First-principles data

Within SG4, a lead dopant on an antimony site (site 2 of 3) in lanthanum palladium gold antimonide (La₂Pd₃AuSb₄) [C222] (sublattice concentration 1/12) is found to have a substitution energy E_sub of 0.64 eV.
W substituting for Pd in PdAl [P213] (1 in 16) was studied in PET-OMat-S (machine-learned potential), where its substitution energy E_sub equals 3.41 eV.
Within rMS-RPBEl, a tin dopant on a germanium site (next to 6 Cu and 3 Rh) in copper rhodium germanide (CuRhGe) [P6̄2m] (sublattice concentration 1/9) (remark: doubtful: it includes the strain energy of another functional's geometry) is found to have a substitution energy E_sub of 0.57 eV.
Within r2SCAN, a bismuth dopant on a tellurium site (site 1 of 3) in ordered PbSe₀.₃₇₅Te₀.₆₂₅ [P2/m] (sublattice concentration 1/10) is found to have a substitution energy E_sub of 1.70 eV.
Within r2SCAN, a tantalum dopant on a scandium site (site 1 of 5) in Sc-Ti-Al compound Sc₁₂TiAl₃ [P4/mmm] (sublattice concentration 1/24) is found to have a substitution energy E_sub of 0.33 eV.
A phosphorus dopant on a sulfur site (next to 1 Pt and 2 Sn) in tin platinum sulfide (Sn₂PtS₆) [C2/m] (sublattice concentration 1/18) was studied in LDA (remark: doubtful: it includes the strain energy of another functional's geometry), where its substitution energy E_sub equals 1.77 eV.
Within r2SCAN, a bismuth dopant on a selenium site (next to 4 Zn) in HgZn₃Se₂Te₂ [P3m1] (sublattice concentration 1/8) is found to have a substitution energy E_sub of 2.46 eV.
Within PET-OMat-S (machine-learned potential), a nitrogen dopant on a sulfur site in manganese monosulfide [Cmc2₁] (sublattice concentration 1/16) (remark: doubtful) is found to have a substitution energy E_sub of 2.89 eV.
Te substituting for S (2-fold site) in PdGeS2Se [C2/m] (1 in 12) was studied in r2SCAN (remark: doubtful: it includes the strain energy of another functional's geometry), where its substitution energy E_sub equals 0.66 eV.
Within vdW-DF2, a calcium dopant on a magnesium site (13-fold site) in anticotunnite dimagnesium silicide (sublattice concentration 1/32) (remark: doubtful: it includes the strain energy of another functional's geometry) is found to have a substitution energy E_sub of -1.09 eV.
A sodium dopant on a zirconium site (18-fold site) in zirconium ruthenium silicide (Zr₂Ru₁₂Si₇) [P6̄] (sublattice concentration 1/4) was studied in PBEsol, where its substitution energy E_sub equals 3.43 eV.
Within r2SCAN+rVV10, a mercury dopant on an antimony site (next to 6 Te) in GeSb₄STe₆ [P3̄m1] (sublattice concentration 1/16) is found to have a substitution energy E_sub of 0.38 eV.
A tellurium dopant on a selenium site (site 1 of 4) in Zn₃SSe₂ [Cm] (sublattice concentration 1/12) was studied in MACE-MPA-0 (machine-learned potential), where its substitution energy E_sub equals 0.74 eV.
Within r2SCAN, a platinum dopant on a palladium site in Pd-Sn compound PdSn₄ [C2/m] (sublattice concentration 1/6) (remark: doubtful: it includes the strain energy of another functional's geometry) is found to have a substitution energy E_sub of -0.32 eV.
A gallium dopant on an aluminum site (next to 2 Al and 6 Au) in La-Au-Al compound La₂Au₇Al₃ [P2/m] (sublattice concentration 1/6) was studied in vdW-DF-C09 (remark: doubtful: it includes the strain energy of another functional's geometry), where its substitution energy E_sub equals 0.27 eV.
Within MACE-MPA-0 (machine-learned potential), a manganese dopant on a titanium site in L12 TiIr₃ (sublattice concentration 1/8) is found to have a substitution energy E_sub of 2.44 eV.
A silver dopant on an iridium site in magnesium iridium silicide (Mg₂Ir₂Si) [C2/m] (sublattice concentration 1/12) was studied in HSE06, where its substitution energy E_sub equals 2.26 eV.
A copper dopant on a nickel site in Ru-Pt-Ni-Al compound Ru₂PtNiAl₄ [P4/mmm] (sublattice concentration 1/4) was studied in r2SCAN (remark: doubtful), where its substitution energy E_sub equals 0.65 eV.
Within r2SCAN+SOC, a germanium dopant on an aluminum site in ordered Mg₃Ga₀.₅Al₀.₅ [P4/mmm] (sublattice concentration 1/4) is found to have a substitution energy E_sub of -0.41 eV.
A zinc dopant on an aluminum site in Al₂CS [P4̄m2] (sublattice concentration 1/16) was studied in WC (remark: doubtful: it includes the strain energy of another functional's geometry), where its substitution energy E_sub equals 2.41 eV.
An antimony dopant on a sulfur site in Ag₂Al₂STe₃ [C2] (sublattice concentration 1/6) was studied in MACE-MPA-0 (machine-learned potential), where its substitution energy E_sub equals 1.72 eV.
A platinum dopant on a ruthenium site in ordered RuCl₂.₅I₀.₅ [Amm2] (sublattice concentration 1/8) was studied in PET-OMat-S (machine-learned potential) (remark: doubtful: it includes the strain energy of another functional's geometry), where its substitution energy E_sub equals 0.97 eV.
Within PET-OMAD-S (machine-learned potential), a silver dopant on a palladium site (11-fold site) in palladium tin germanide (Pd₇SnGe₂) [Fmmm] (sublattice concentration 1/21) is found to have a substitution energy E_sub of 1.01 eV.
Within LDA, a tin dopant on a lead site in Pb₂GeBr₆ [P3̄1m] (sublattice concentration 1/6) (remark: doubtful: it includes the strain energy of another functional's geometry) is found to have a substitution energy E_sub of 0.39 eV.